DFT results

## Zr₃Ti₃Ge₂P (P6̄2m), W substitutional on Ti (W_{Ti}), 1 in 9
HSE06 hybrid DFT results
remark: doubtful: it includes the strain energy of another functional's geometry
substitution energy: 1.4 eV

## CuZnRhO₄ (Imma), Au substitutional on Zn (Au_{Zn}), 1 in 4
LAK results
remark: doubtful: it includes the strain energy of another functional's geometry
substitution energy: 4.1 eV